* cubic MoAl12 [Im-3]: AM05 average DOS within approximately ±0.4 eV of the Fermi level 0.318 states/eV per atom
* trigonal HgZn2S2Se [P3m1]: Stillinger-Weber (force field) elastic stiffness c44 29.54 GPa
* KLaSn2O6 [Fm-3m]: r2SCAN meta-GGA ΔHf -2.28 eV per atom
* CuPt-ordered Ga2PAs [R3m]: BLYP theoretical lowest direct bandgap 0.152 eV; vs expt.: GaP0.5As0.5 (alloy, F-43m): smallest direct gap = 2.04 eV (polycrystal, 1e+17 carriers per cm³, 300 K, electroreflectance)